{"compound": "InGaZnO4 (amorphous, low density, 4.75 g/cm³)", "system": "O atom (bonded to 3 In and 1 Ga; 3.03 Å from the defect) at an O vacancy (charge +2; the missing O was bonded to 3 In and 1 Ga; nearest metals In at 2.4 Å, In at 2.6 Å, Ga at 2.7 Å, In at 3.0 Å and Zn at 3.6 Å)", "method": "DFT-r2SCAN", "remark": "not checked against measurements; a learned potential made the glass; the structure isn't a minimum in HSE06; includes a lasting rearrangement of the glass; without the cell's charged background, about 0.2 eV higher per unit of positive charge; with the core hole its sign may differ", "initial-state oxygen 1s core-electron binding energy minus its mean value in the film without defects [eV]": 0.93, "O 1s binding energy shift without final-state effects, relative to the same atom in the absence of the defect [eV]": 0.52}
{"compound": "Ga-Zn-O in the amorphous phase (Ga:Zn at. ratio 1:5)", "system": "O atom (bonded to 1 Ga and 2 Zn; 2.83 Å from the defect) at an O vacancy holding one H (charge +1; as H on metal; the missing O was bonded to 1 Ga and 3 Zn; nearest metals Zn at 1.5 Å, Zn at 2.1 Å, Zn at 2.1 Å, Ga at 2.4 Å and Zn at 3.4 Å)", "method": "DFT-r2SCAN", "remark": "not checked against measurements; a learned potential made the glass; without the cell's charged background, about 0.2 eV higher per unit of positive charge; with the core hole its sign may differ", "initial-state oxygen 1s core-electron binding energy minus its mean value in the film without defects [eV]": -0.70, "O 1s binding energy shift without final-state effects, relative to the same atom in the absence of the defect [eV]": 0.16}